Calculated properties

Formula; Case; Theory; Remark; Energy of the pair of substitutional Cu and a vacancy on Ir sites above the most stable state of Cu there [eV]
in-plane Cu diffusion at the Ir(111)/TiN(111) coincidence interface (Ti-terminated TiN); 16:13 heterointerface supercell, azimuthal angle 13.9°, misfit strain of 0.8% and 0.8% accommodated in TiN; PBEsol; "the same calculation in r2SCAN missed its lab check; an idealized interface; metastable, as the host can rebuild around the defect"; 1.41